Simulation summary

crystal, space group, case, functional, remark, result
MnPd12Au3, P4/mmm, -, PBEsol, -, density of states within about 0.4 eV of the Fermi level 1.204 states/eV per atom; largest spin moment on one atom 3.912 μB
Ca2Cu3Zn, Fmmm, "neutral antisite Zn on the Cu sublattice (site 1 of 2), 36-atom host supercell", r²SCAN, -, mean outward shift of the defect site's first shell of neighbours 0.031 Å; largest shift of a host atom 0.050 Å
CrI3, -, "Ti substitutional on Cr in a sheet, substituted fraction x = 1/8", mBEEF, -, electron affinity 4.94 eV
CoPdNi2 (11-20), P-6m2, 7.7 Å thick film, r²SCAN, -, density of states within about 0.2 eV of the Fermi level 0.936 states/eV per atom; spin polarisation near the Fermi level -67.62 %; largest spin moment on one atom 2.133 μB
URu2Si2 (100), I4/mmm, 4.1 Å thick film, PBEsol+SOC, not the ground state, surface energy 2.35 J/m²
BaCu2GeSe4, P3_121, "Hg substitutional on Cu, substituted fraction x = 1/6", LDA, doubtful: it includes the strain energy of another functional's geometry, substitution energy 0.79 eV
K2Li2ThS4 (010), C2/m, 4.1 Å thick film, HSE06, -, ionization energy 5.37 eV
VPt3S3Se5, Cm, "2D slab, 1 monolayer", rVV10, -, cleavage energy 0.47 J/m²
CaYS2, -, "thin (110)-oriented layer, roughly 11 Å in thickness, a {100} face of the cubic parent, outermost calcium substituted with cadmium", SOGGA, doubtful, work function 2.99 eV
Al3PO7, R3m, "neutral O monovacancy (2-fold site), 33-atom host supercell", HSE06, -, largest shift of a host atom 0.266 Å
MgS2O7, P-1, "Te substituting for S (4-fold site), 1 in 8", r2SCAN+rVV10, doubtful: the cell isn't fully relaxed, substitution energy 3.50 eV
K3NaFe2O8, P-3m1, "Co substitutional on Fe, substituted fraction x = 1/6", PBEsol, -, net spin moment of the cell 11 μB; largest spin moment on one atom 1.223 μB